| Formula | Functional | Remark | Shortest Ta-N distance (adsorbate Ta, surface N) [angstrom] | Nearest-neighbour distance from adsorbate Ta to surface Ta [angstrom] | Shortest Br-Ta distance (adsorbate Br, surface Ta) [angstrom] | Shortest N-Ta distance (adsorbate N, surface Ta) [angstrom] | d<sub>max</sub>(Ta-Br) within the adsorbate [angstrom] | Br-H bond length of the adsorbed species [angstrom] |
|---|---|---|---|---|---|---|---|---|
| Ta(HBr)(NH)Br<sub>2</sub>_ad on N-term. ε-TaN(10-11) | rev-vdW-DF2 | some starts fell apart, so it may be short-lived | 2.13 | 2.80 | 2.69 | 2.16 | 3.08 | 1.48 |